Calculated properties

gas-phase reaction SiCl(CH<sub>3</sub>)<sub>2</sub>(OH) + H<sub>2</sub>O → SiCl(CH<sub>3</sub>)(OH)<sub>2</sub> + CH<sub>4</sub>; transition-state theory with Eckart tunneling on CCSD(T)//ωB97X-D3(BJ) (remark: the same calculation in ωB97M-V missed its lab check on rates); log₁₀[k<sub>∞</sub>(100 °C)/(cm³ molec⁻¹ s⁻¹)]: -38.7; log₁₀[k<sub>∞</sub>(200 °C)/(cm³ molec⁻¹ s⁻¹)]: -33.7; log₁₀[k<sub>∞</sub>(300 °C)/(cm³ molec⁻¹ s⁻¹)]: -30.4; log₁₀[k<sub>∞</sub>(400 °C)/(cm³ molec⁻¹ s⁻¹)]: -28.0
amorphous In-Ga-Zn oxide (In:Ga:Zn = 1:2:1), O atom (bonded to 2 Ga and 2 Zn; 3.50 Å from the defect) at an O vacancy (charge +2; the missing O was bonded to 2 Ga and 1 Zn; nearest metals Ga at 2.5 Å, Zn at 2.7 Å, Ga at 2.7 Å, Ga at 2.9 Å and Ga at 3.1 Å); HSE06 on r²SCAN geometries (remark: such values missed their lab check; a learned potential made the glass); ¹⁷O NMR quadrupolar coupling parameter C_Q: -2.89 MHz
the reaction HCHO* → HCO* + H* on Ru(0001) precovered with 1.3 cod per nm², 1.59 nm² cell, cod: 1,5-cyclooctadiene; RPBE//rev-vdW-DF2 (remark: any barrier to entering the layer is left out); energy of the activated complex relative to the reactant in the gas phase: -0.37 eV
an O vacancy holding one H in amorphous In-W oxide (In:W = 5:1); HISS (remark: a learned potential made the glass; not checked against measurements; single trapped electrons weren't searched, and may be lower in hybrids; some of its traps are shallow in r2SCAN, and may ionise in a larger cell); standard deviation of the (+1/-1) charge transition level over sites: 0.19 eV; transition energy E(+1/-1), standard deviation over sites, after any downhill jump in each charge state: 0.23 eV
interstitial oxygen near the 4H-SiC(11-20)/SiO<sub>2</sub> interface, 0.0 Å deep in the amorphous SiO<sub>2</sub> measured from interface #1, number of Si bonds 3 for charge +2 e and 2 for charge -2 e; hybrid DFT (HSE06) (remark: one site in one model; a metastable level; includes a wider rearrangement of the stack; the defect moves or rebonds away from this site; its depth differs with its charge; this method missed its lab check); E<sub>t</sub> − E<sub>v</sub> (+1/0), a-SiO<sub>2</sub>: 3.11 eV; depth of the (+1/0) defect level below the conduction band edge of amorphous SiO<sub>2</sub>: 4.36 eV
HfZrO<sub>4</sub> (space group Pc, no. 7), Co<sub>Hf</sub>, polar orthorhombic phase, Hf and Zr in alternate (001) planes, charge +1, spin 1, about C1 symmetry, nucleus: O with 1 Co at 1.89 Å, 1 Zr at 2.48 Å and 1 Hf at 2.55 Å, 1.89 Å from the atom with the most spin; hybrid DFT (HSE06) (remark: a lower, rearranged state exists; the ground state is unsure); ¹⁷O Fermi contact term: -29.6 MHz; ¹⁷O anisotropic hfi parameter (A∥ − a)/2: -64.0 MHz; ¹⁷O nuclear quadrupole coupling e²Qq/h: -12.6 MHz; asymmetry parameter η: 0.72; spin density integrated over the atom's Voronoi cell: 0.871 electrons; site-projected net spin of s character (PAW sphere): 0.013 electrons
zinc blende GaN with As on 4.17% of the anion sites, stress-free, Ga48N46As2 cell; r²SCAN+rVV10; average Bader charge per Ga atom: 1.62 e; average Bader charge per N atom: -1.64 e; average Bader charge per As atom: -0.98 e
OH-terminated amorphous Ta<sub>2</sub>O<sub>5</sub> (4.7 OH nm⁻²), surface Ta atom (bonded to 5 O, and to N of the adsorbate; 3.8 Å below the adsorbate-free surface's top heavy atom) beside intact adsorbed aniline, adsorbed at an areal density of 0.79/nm²; r²SCAN on r²SCAN+rVV10 geometries (remark: one small patch, and a learned potential made the glass; the surface is metastable, as it has a lower form); atoms-in-molecules (AIM) charge on Ta in the ground state: 2.92 e; Ta Bader charge (core-hole state, incl. hole charge): 2.79 e
GaAl7N8 (space group Cm), Pb on Al's site, an ordered alloy, on the 2a site with 4 N neighbours at a mean 1.90 Å; DD-RSH-CAM (remark: spin-orbit coupling matters here, and is left out; a charge may not be stable; this method missed its lab check); charge-state transition level (+1/0) referenced to the VBM: 4.01 eV; charge-state transition level (+1/0) under the CBM: 1.98 eV; charge-state transition level (0/-1) referenced to the VBM: 4.20 eV; charge-state transition level (0/-1) under the CBM: 1.79 eV
bixbyite In2O3 (space group Ia-3), Sn on In's site next to a vacancy of In, on the In site with 6 O neighbours at a mean 2.18 Å and the In site with 6 O neighbours at a mean 2.19 Å, net spin 1 μB at charge +1 and 0 μB at charge 0; HISS (remark: one charge is never the lowest (negative U); such values missed their lab check); structural relaxation energy of the q = +1 state from the atomic positions of the q = 0 state: 1.60 eV; HR factor, q = +1, starting at the q = 0 geometry: 45; effective vibrational energy ħΩ of the charge +1 state along the +1/0 configuration coordinate: 33 meV; structural relaxation energy of the q = 0 state from the atomic positions of the q = +1 state: 1.61 eV; HR factor, q = 0, starting at the q = +1 geometry: 47; effective vibrational energy ħΩ of the charge 0 state along the +1/0 configuration coordinate: 32 meV
Na/In co-doped rocksalt ZnO with 16.7% Na and 16.7% In on the cation sites, zero pressure, one Zn<sub>32</sub>Na<sub>8</sub>In<sub>8</sub>O<sub>48</sub> SQS; DFT (LDA) (remark: the same calculation in r2SCAN+rVV10 missed its lab check); energy referenced to the wurtzite polymorph: -4.9 meV per formula unit
RhSi (space group Pnma, no. 62), Mo<sub>Rh</sub>, element-rich limits at μ<sub>i</sub> = μ<sub>i</sub>(pure element) or where a vacancy formation energy reaches zero, other compounds neglected; RPBE on r²SCAN geometries (remark: not checked against measurements); heat of solution of bulk molybdenum at the Rh-rich limit: 1.84 eV; heat of solution of bulk molybdenum at the Si-rich limit: 0.26 eV